First-principles data

compound	space group	system	theory	remark	result
gas-phase dissociative electron attachment e⁻ + BCl2(SMe) → BCl2 + SMe⁻	-	-	r²SCAN-D4//ωB97X-D3(BJ)	not checked against measurements	0 K thermochemical threshold energy 2.52 eV
GaAl7N8	Cm	Cd on Ga's site, an ordered alloy	r²SCAN with HSE06 band edges	a further charge may be stable; this method missed its lab check	max. stable charge state q 0.00 e; lowest charge state that is stable -1 e
HNMe2 adsorbed on amorphous HfO2 with 6.7 OH per nm²	-	molecular adsorption, coverage 0.84 nm⁻²	ωB97M-V//r²SCAN+rVV10	not checked against measurements; one small patch, and a learned potential made the glass	adsorption energy, negative when adsorption is favourable -1.42 eV
Si<sub>3</sub>H<sub>8</sub>* → SiH<sub>3</sub>SiH<sub>2</sub>SiH<sub>2</sub>* + H* on Si-terminated C54-TiSi<sub>2</sub>(111) (8.8 preadsorbed Si/nm²)	-	1.36 nm² surface supercell	rev-vdW-DF2	-	transition-state Si–H bond length for the bond being broken 1.75 Å; imaginary frequency of the transition state (magnitude, rigid slab) 350 1/cm; net QTAIM charge on the adsorbate in the transition state -0.23 e; zero-point energy correction to the forward activation energy -0.09 eV
isolated neutral P–Kr atom pair	-	energetically lowest electronic state obtained	scalar-relativistic r²SCAN	-	highest occupied molecular orbital energy at a separation of 3 Å -6.01 eV; highest occupied molecular orbital energy at a separation of 3.25 Å -6.32 eV; highest occupied molecular orbital energy at a separation of 3.5 Å -6.50 eV
reaction Ni(dmap)2* → Ni(CH3N(CH2)CH2CH(CH3)O)(dmap)* + H* on Ni(111)	-	dmap: 1-dimethylamino-2-propoxide	r²SCAN+rVV10//rev-vdW-DF2	this method puts whole depositions too far uphill; its magnetic state may differ from rev-vdW-DF2's	reaction energy with each species adsorbed separately -0.42 eV
the aqueous equilibrium [TiO(OH)4]²⁻ + C4H6O6 ⇌ [Ti(C4H3O6)(OH)3(H2O)]²⁻ + H2O	-	ligand, in any protonation state: L-tartrate	ωB97M-V/C-PCM//B3LYP-D4 with no outer waters	not checked against measurements, and ωB97M-V/SMD's mean absolute error on binding constants is 8.1 log units	decimal logarithm of the equilibrium constant K at 25 °C 28.6
the gas-phase reaction CH2NCCH → CHCNCH + H	-	-	r²SCAN-D4//PBE0-D3(BJ)	-	reaction enthalpy at 298 K 396.3 kJ/mol
ScRuP	P-62m	r2SCAN-relaxed structure	r²SCAN + spin-orbit coupling + Boltzmann transport with a constant mean free path	the same calculation in r2SCAN missed its lab check; so anisotropic that a polycrystal's value can lie far from the mean	295 K ordinary Hall coeff. (low field, B along a, − for electrons, + for holes) -2.99 ×10⁻¹⁰ m³/C; ordinary weak-field Hall coefficient at 295 K with the field along the c axis (negative for electron-like carriers) 53.4 ×10⁻¹⁰ m³/C; directionally averaged low-field Hall coefficient R<sub>0</sub> at T = 295 K 15.8 ×10⁻¹⁰ m³/C
amorphous Ta<sub>2</sub>O<sub>5</sub> surface with an OH density of 4.7 nm⁻²	-	reaction O-H* + Hf(NMe2)4 → O-Hf(NMe2)3* + HNMe2 (Hf(NMe2)4 = tetrakis(dimethylamido)hafnium) at a full inhibitor layer of aniline (bound by aniline + OH* → C6H6N* + H2O; 3.9 per nm²), less one molecule per cell,, 1.27 nm² surface unit cell	HSE06-D3(BJ)//r²SCAN+rVV10	not checked against measurements; one patch of a glass that a learned potential made; the slab has a lower form	reaction energy to the adsorbed products, relative to the separated reactants -1.77 eV; E(separated products) − E(separated reactants) -1.43 eV
the reaction Ru(C2H5)Cp(CO)2* + O* → Ru(CH3CH)Cp(CO)2* + OH* on Ru(0001) precovered with 7.5 O per nm²	-	1.59 nm² cell	rev-vdW-DF2	-	transition-state C–H bond length for the bond being broken 1.44 Å; hydrogen-oxygen distance in the activated complex (bond being formed) 1.28 Å; imaginary frequency of the transition state (magnitude, rigid slab) 1432 1/cm; net QTAIM charge on the adsorbate in the transition state -1.09 e; zero-point energy correction to the forward activation energy -0.19 eV
B at the Rh/TaN coincidence phase boundary, (111) plane of Rh against the Ta-terminated (0001) plane of WC-type TaN	-	1.00 nm² of interface per solute atom, surface cell ratio 16:13, relative rotation 13.9°, residual TaN strain 1.5% / 1.5%	DFT (r2SCAN)	not checked against measurements; an idealized interface, with no sites tried inside the TaN; the host has moments that may be an artifact; the conductor would break within itself first	free-surface segregation energy from an interstitial site in bulk Rh (negative if bound), solute on the Rh fracture surface -0.33 eV
rearranged form of amorphous Si3N4 with NH2 and NH, then modified (added HCl: 5.2 per nm²)	-	recoil ejection of NH4 from the surface, kick along the outward normal to the group NH4 as a whole, which has no covalent bonds to the surface and whose N lies 1.01 Å below the highest atom, 1.16 nm² cell at 0 K	r²SCAN molecular dynamics	not checked against measurements; a learned potential made the glass	estimated outward kinetic energy E<sub>k</sub> retained by NH<sub>4</sub> after ejection by a recoil of 5.975 eV 0.24 eV; estimated outward kinetic energy E<sub>k</sub> retained by NH<sub>4</sub> after ejection by a recoil of 7.923 eV 2.25 eV
hydrogen interstitial in melt-quenched amorphous InGaZnO<sub>4</sub> (3 K/ps)	-	mean over sites, Fermi level at the conduction band minimum, against ½H<sub>2</sub>	hybrid DFT (HSE06)	a learned potential made the glass; not checked against measurements	formation energy of the defect in the +1 charge state -0.69 eV; defect formation energy for q = -1, with only the hydride counted at q = -1 1.18 eV
gas-phase reaction SiH2I2 + NH3 → SiH2I(NH2) + HI	-	-	PBE0-D3(BJ)	-	magnitude of the imaginary vibrational frequency at the first-order saddle point 388 1/cm; length of the N-H bond being cleaved at the first-order saddle point 1.398 Å; length of the Si-I bond being cleaved at the first-order saddle point 4.049 Å; internuclear distance of the partially formed I-H bond in the activated complex 1.819 Å; internuclear distance of the partially formed Si-N bond in the activated complex 1.769 Å
RhAl	Pm-3m	Ru on Al's site	RPBE	it's magnetic in only some functionals	Ru defect site moment along the supercell's total magnetic moment 1.12 μB
N on O's site in amorphous In-Ga-Zn oxide (In:Ga:Zn = 4:2:3)	-	at an O site originally bonded to In at 2.05 Å, In at 2.10 Å, In at 2.11 Å	HSE06 (relaxed in HSE06)	a learned potential made the glass; not checked against measurements, and a related check on crystals missed; the RPA puts such levels lower in energy; one site in one model	E<sub>c</sub> − ε(+1/-1) 0.65 eV
In-Ga-Zn oxide (amorphous, 3:1:2 metal atomic ratio)	-	In atom (with a share of the trapped electrons; neighbours O at 2.09, 2.17, 2.31, 2.42 and 2.45 Å; nearest metal In at 3.03 Å; 1.65 Å from the defect) at an O vacancy (charge 0; the missing O was bonded to 2 In and 1 Ga; nearest metals In at 1.5 Å, In at 1.6 Å, Ga at 2.9 Å, Ga at 3.1 Å and In at 3.4 Å)	LAK ΔSCF on r²SCAN geometries	not checked against measurements; a learned potential made the glass; it may ionize in a larger cell; includes a lasting rearrangement of the glass	In 3d BE shift vs. mean In BE of the defect-free film -0.33 eV
gaseous Sn(NEtMe)2	-	name: bis(ethylmethylamido)tin	B2GP-PLYP-D3(BJ)//ωB97X-D3(BJ)	not checked against measurements	adiabatic ionisation energy 6.96 eV; vertical electron affinity EA_v 0.02 eV; electron affinity (adiabatic) 0.39 eV; anion vertical detachment energy 0.65 eV
reactant complex of the gas-phase ligand exchange Ir(EtCp)(chd) + Al(CH3)3 → Ir(CH3)(chd) + Al(EtCp)(CH3)2	-	singlet; chd: 1,3-cyclohexadiene	PBE0-D3(BJ)//ωB97X-D3(BJ)	not checked against measurements	relative enthalpy at 298 K (vs. separated reactants) -26.6 kJ/mol
MgO	Fm-3m	magnesium vacancy (V<sub>Mg</sub>), charge -1, spin 1/2, about C4v symmetry, nucleus: Mg with 6 O at 2.01 to 2.22 Å, 2.22 Å from the atom with the most spin	hybrid DFT (HSE06)	HSE06, which gave the structure, may spread the hole too far	²⁵Mg NQCC 5.81 MHz; EFG asymmetry parameter η 0.00; site spin magnetisation (Voronoi-cell integration) 0.008 electrons; s-projected spin magnetization within the atom's PAW sphere -0.002 electrons; PAW-sphere p spin population of the atom 0.001 electrons; N<sub>d</sub>↑ − N<sub>d</sub>↓ in the atom's PAW sphere 0.003 electrons
interstitial O at the metastable form of the coincidence interface of Al-terminated θ-CuAl2(001) with Ta-terminated WC-type TaN(0001)	-	1.08 nm² of interface per solute atom, surface cell ratio 3:15, relative rotation 15°, residual TaN strain 0.1% / -3.7%	DFT (r2SCAN)	not checked against measurements; an idealized interface, with no sites tried inside the TaN; the clean interface may be only metastable	interstitial segregation energy from bulk CuAl<sub>2</sub> at the lowest-energy segregation site (negative if exothermic) -0.58 eV
Mo3Si	Pm-3n	-	DFT (r2SCAN)	not checked against measurements	bulk ballistic conductance per unit area along [111] at 300 K 0.781 ×10¹⁵ S/m²
interstitial hydrogen in amorphous indium gallium zinc oxide (In:Ga:Zn = 1:3:6)	-	charge -1, hydroxyl O bonded to Zn at 1.90 and 2.21 Å and In at 2.30 Å, next O at 1.56 Å from H	DFT (r2SCAN)	a learned potential made the glass; this method's wavenumbers just missed their lab check	ω(O-H), harmonic stretch 2997 1/cm; O–H distance 0.997 Å; Q<sub>B</sub>(H) 0.62 e